Computed values

| crystal | space group | case | method | remark | result |
|---|---|---|---|---|---|
| WMoSn | I4/mmm | neutral vacancy on the Sn sublattice, 30-atom supercell | r2SCAN meta-GGA | - | average DOS within approximately ±0.4 eV of the Fermi level 0.471 states/eV per atom |
| Nb2Mn3Ge | P63/mmc | - | DFT (PBEsol) | - | average DOS within approximately ±0.4 eV of the Fermi level 1.071 states/eV per atom; spin polarisation of the electronic states near the Fermi level 46.29 %; Voigt–Reuss–Hill shear modulus 97.35 GPa; polycrystalline Young's modulus (Hill) 256.0 GPa; elastic stiffness c11 357.9 GPa; elastic stiffness c12 178.6 GPa |
| Pt2Al | Pnma | Pd substitutional on Pt (site 2 of 2), 12.5% Pd substitution | DFT (PBEsol) | - | average DOS within approximately ±0.4 eV of the Fermi level 0.360 states/eV per atom |
| Au8AgZn5 | I-4 | - | HSE06 hybrid DFT | - | average DOS within approximately ±0.4 eV of the Fermi level 0.240 states/eV per atom |
| YBCO-124 (Ba2YCu4O8) | - | Li substituting for Cu (site 1 of 2), 12.5% Li | HSE06 hybrid DFT | - | average DOS within approximately ±0.4 eV of the Fermi level 0.138 states/eV per atom |
| Nb2Pd9Sb | P4/mmm | neutral C interstitial, 24-atom supercell | DFT (PBEsol) | - | average DOS within approximately ±0.4 eV of the Fermi level 0.654 states/eV per atom |
| SrYPb6 | Fm-3m | - | DFT-LDA | - | average DOS within approximately ±0.4 eV of the Fermi level 0.456 states/eV per atom |
| ScTaRuFe | F-43m | - | r2SCAN meta-GGA | doubtful | average DOS within approximately ±0.4 eV of the Fermi level 0.305 states/eV per atom |